Simulation summary

Compound & Space group & experiment & Theory & Result \\
\hline
tetragonal CdHgSb4Sn2 & I-4 & - & r2SCAN+rVV10 & ρ 6.27 g/cm^3; decomposition energy (negative if stable) 23 meV/atom; atomization energy per atom 2.53 eV atom⁻¹; DOS at EF 0.004 per eV per atom \\
orthorhombic Ba6OSb3 & Cmc2_1 & - & r2SCAN+rVV10 & ρ 4.58 g/cm^3; decomposition energy (negative if stable) 118 meV/atom; atomization energy per atom 3.95 eV atom⁻¹; DOS at EF 0.25 per eV per atom \\
hexagonal CaGaGe & P6_3/mmc & - & rev-vdW-DF2 & ρ 4.57 g/cm^3; decomposition energy (negative if stable) -28 meV/atom; DOS at EF 0.22 per eV per atom \\
TiTaSi & Fddd & - & r2SCAN & ρ 9.02 g/cm^3; decomposition energy (negative if stable) -2 meV/atom; atomization energy per atom 6.45 eV atom⁻¹; DOS at EF 0.66 per eV per atom \\
tetragonal LaMg12 & I4/mmm & - & r2SCAN & ρ 2.27 g/cm^3; decomposition energy (negative if stable) -2 meV/atom; atomization energy per atom 1.95 eV atom⁻¹; DOS at EF 0.37 per eV per atom \\
2H-AgAlO2 & - & - & r2SCAN+U & ρ 6.29 g/cm^3; decomposition energy (negative if stable) -59 meV/atom \\
triclinic Bi4O7 & P-1 & - & r2SCAN & ρ 9.14 g/cm^3; decomposition energy (negative if stable) -14 meV/atom; atomization energy per atom 3.80 eV atom⁻¹ \\
orthorhombic NbW2 & Fmmm & - & r2SCAN & ρ 15.49 g/cm^3; decomposition energy (negative if stable) 12 meV/atom; atomization energy per atom 7.50 eV atom⁻¹; DOS at EF 0.43 per eV per atom \\
chalcopyrite As2MgSi & I-42d & - & r2SCAN+rVV10 & ρ 3.63 g/cm^3; decomposition energy (negative if stable) -22 meV/atom; atomization energy per atom 3.60 eV atom⁻¹ \\
Ta4Mo3 & C2/m & - & r2SCAN & ρ 14.26 g/cm^3; decomposition energy (negative if stable) 2 meV/atom; atomization energy per atom 7.10 eV atom⁻¹; DOS at EF 0.64 per eV per atom \\
hexagonal B2Ta & - & density = 12.58 g/cm³ & PBEsol & ρ 12.42 g/cm^3; decomposition energy (negative if stable) 33 meV/atom; DOS at EF 0.32 per eV per atom \\
orthorhombic Al3LaNi2 & Cmcm & - & r2SCAN & ρ 5.56 g/cm^3; decomposition energy (negative if stable) -22 meV/atom; atomization energy per atom 4.66 eV atom⁻¹; DOS at EF 0.42 per eV per atom \\